DFT results

DFT (r2SCAN) run on LaCu2Sn (Pmmn, no. 59) (remark: metallic, and in good metals electrons carry most of the heat) finished: bulk over shear modulus = 2.42, longitudinal sound speed = 3.99 km/s, transverse sound speed = 2.06 km/s, mean sound speed = 2.30 km/s, Debye temperature = 249 K, minimum lattice thermal conductivity = 0.59 W/(m K)
DFT (r2SCAN) run on BaLaAu2 (Pmn2_1, no. 31) (remark: metallic, and in good metals electrons carry most of the heat) finished: bulk over shear modulus = 3.08, longitudinal sound speed = 2.75 km/s, transverse sound speed = 1.31 km/s, mean sound speed = 1.47 km/s, Debye temperature = 141 K, minimum lattice thermal conductivity = 0.31 W/(m K)
r2SCAN+U run on BiMnInO6 (P-31c, no. 163) finished: bulk over shear modulus = 2.18, longitudinal sound speed = 5.99 km/s, transverse sound speed = 3.20 km/s, mean sound speed = 3.57 km/s, Debye temperature = 466 K, minimum lattice thermal conductivity = 1.3 W/(m K)
DFT (r2SCAN) run on Y2MgZn4 (C2/m, no. 12) (remark: metallic, and in good metals electrons carry most of the heat) finished: bulk over shear modulus = 1.75, longitudinal sound speed = 4.68 km/s, transverse sound speed = 2.66 km/s, mean sound speed = 2.96 km/s, Debye temperature = 325 K, minimum lattice thermal conductivity = 0.76 W/(m K)